Computed values

According to r²SCAN, interstitial Ru in rhombohedral YOF (R-3m) has a shortest Ru–O separation, defect charge +5 of 1.98 Å, a shortest Ru–O separation, defect charge +4 of 2.03 Å, a shortest Ru–O separation, defect charge +3 of 2.12 Å, a shortest Ru–O separation, defect charge +2 of 2.16 Å, a shortest Ru–O separation, defect charge +1 of 2.18 Å and a shortest Ru–O separation, defect charge 0 of 2.36 Å.

At the r²SCAN level, Ru on Hf's site in HfO2 (P42/nmc) (remark: this charge state isn't settled) shows a shortest Ru–O separation, defect charge 0 of 1.92 Å, an off-center displacement of Ru (charge state 0) of 0.35 Å, a shortest Ru–O separation, defect charge -1 of 2.04 Å, an off-center displacement of Ru (charge state -1) of 0.32 Å, a shortest Ru–O separation, defect charge -4 of 2.05 Å and an off-center displacement of Ru (charge state -4) of 1.27 Å.